In-Ga-Zn oxide (amorphous, 3:1:2 metal atomic ratio), In atom (with a share of the trapped electrons; neighbours O at 2.18, 2.21, 2.27, 2.29 and 2.33 Å; nearest metal In at 2.88 Å; 3.69 Å from the defect) at interstitial H (charge -1; as a hydroxyl; nearest metals Zn at 2.3 Å, Zn at 2.5 Å, In at 2.8 Å, In at 2.8 Å and Zn at 2.9 Å) | DFT (r2SCAN) (remark: such values missed their lab check, which had only other elements; a learned potential made the glass; it may ionize in a larger cell; metals trap two of the electrons, and in HSE06 such forms are almost never as stable as charge +1) | ¹¹⁵In quadrupole coupling C_Q (eQV_zz/h) -99 MHz | η$_{Q}$ 0.04
a-InGaZnO$_{4}$ at a low density of 5.53 g/cm³, In atom (bonded to 5 O at 2.01 to 2.27 Å), no defects, quench #5 | r2SCAN with semicore states (remark: such values missed their lab check, which had only other elements; a learned potential made the glass) | ¹¹⁵In quadrupole coupling C_Q (eQV_zz/h) -263 MHz